{"formula": "the reaction Ti(CH3C(CH3)O)* → Ti* + CH3C(CH3)O* on Si-terminated C49-TiSi2(021) (axes a < c < b)", "xc": "harmonic transition-state theory on r²SCAN+rVV10//rev-vdW-DF2", "remark": "the same calculation in rev-vdW-DF2 missed its lab check on barriers; the saddle has no imaginary mode on a rigid slab", "log10 of the forward rate constant in s⁻¹ at 200 °C": -1.8, "log10 of the forward rate constant in s⁻¹ at 300 °C": 0.7, "log10 of the forward rate constant in s⁻¹ at 400 °C": 2.4}
{"formula": "solid Rh(C5H6ClO2)3 (C5H6ClO2 has SMILES CC(=O)C(Cl)=C(C)[O-])", "case": "molecular crystal, space group C2/c, 2 formula units per primitive cell, hypothetical packing copied from the Fe analogue", "xc": "rev-vdW-DF2", "mean Rh-O bond length [angstrom]": 2.002, "shortest Cl···H contact between neighbouring molecules [angstrom]": 2.67, "shortest H···H contact between neighboring molecules [angstrom]": 2.23, "shortest O···H contact between neighbouring molecules [angstrom]": 2.58, "shortest Rh···C contact between neighbouring molecules [angstrom]": 4.13}
{"formula": "the reaction Mo(N(CH3)2)4* → Mo(CH3NCH2)(N(CH3)2)3* + H* on Mo(110) precovered with 9.1 C per nm²", "case": "1.75 nm² cell", "xc": "rev-vdW-DF2", "remark": "this method missed its lab check on clean surfaces' barriers; the layer has a lower arrangement that the search missed; the surface itself rearranges; counts from the reactant's rearranged layer; may include a further rebuilding of the surface; the clean surface's value is doubtful; the clean surface's cell may differ in width", "transition-state energy relative to that on the clean surface, both referenced to the gas phase [eV]": -0.23}
{"formula": "first intermediate in the cleavage of the Ge–O bond of the GeO₂ cluster model Ge(OH)₃-OGeH₃ by H₃PO₄ in aqueous solution", "case": "3 further explicit waters, etchant at 1 mol/L, associative path; at this point: adduct", "xc": "B3LYP-D4/C-PCM", "length of the Ge–O bond to the leaving group [angstrom]": 1.805}
{"formula": "clean (110) surface of tungsten", "case": "reaction [C4H12NSi]* + Mo(NtBu)2(NMe2)2 → NMe2* + [C4H12NSi]Mo(NtBu)2(NMe2)* (Mo(NtBu)2(NMe2)2 = bis(tert-butylimido)bis(dimethylamido)molybdenum) at a full inhibitor layer of bis(dimethylamino)dimethylsilane (bound by SiMe2(NMe2)2 → SiC4H12N* + C2H6N*; 1.3 per nm²), A = 1.48 nm² per cell", "xc": "r²SCAN+rVV10", "remark": "not checked against measurements", "adsorbed-product state energy with respect to the isolated reactants [eV]": 0.28}
{"formula": "Me3Al on the unpassivated Nb(110) surface", "case": "molecular adsorption, coverage 0.81 nm⁻²", "xc": "r²SCAN+rVV10", "remark": "at best metastable, as a reacted form is lower in r2SCAN+rVV10", "min. d(Al–Nb), adsorbate Al to surface Nb [angstrom]": 2.75, "min. d(C–Nb), adsorbate C to surface Nb [angstrom]": 2.41, "min. d(H–Nb), adsorbate H to surface Nb [angstrom]": 2.12, "maximum adsorption-induced Al–C bond length change [angstrom]": 0.267, "maximum adsorption-induced C–H bond length change [angstrom]": 0.105}
{"formula": "the reactant complex of the gas-phase ligand exchange WOCl4 + SiH(CH3)3 → WH(O)Cl3 + SiCl(CH3)3", "case": "singlet", "xc": "ωB97X-D3(BJ)", "separation of the silicon and chlorine atoms between which the reaction forms a bond [angstrom]": 3.58, "Mayer bond index of the Si-Cl bond that the reaction creates": 0.00}
{"formula": "threefold-coordinated Ge atom bonded to two Ge and one O, close to the GeO₂/Ge(001) interface", "case": "0.9 Å into the Ge from interface 1, total charge 0, reaction: Ge-H + H′2 → Ge-H′ + HH′", "xc": "r²SCAN+rVV10", "remark": "one path at one site in one model; an end point may not be fully relaxed; the path dips below its end; not checked against measurements", "reaction energy, ΔE [eV]": -0.19}